Calculated properties

Calculations on H2 adsorbed on AlN(0001), with NH2 on three in four of the top Al atoms and NH3 on the rest, carrying the product of N-H* + Ru(EtCp)2 → N-Ru(EtCp)* + EtCpH (1.00 nm² cell) with transition-state theory on HSE06-D3(BJ)//r2SCAN+rVV10 (remark: not checked against measurements; the polar slab has an unscreened field; the precursor's own reaction is doubtful; the reference surface relaxed to a lower form) yield a log10 of the rate constant of molecular desorption in s⁻¹ (150 °C) of 12.4, a log10 of the rate constant of molecular desorption in s⁻¹ (250 °C) of 12.4, a log10 of the rate constant of molecular desorption in s⁻¹ (350 °C) of 12.4 and a log10 of the rate constant of molecular desorption in s⁻¹ (450 °C) of 12.3.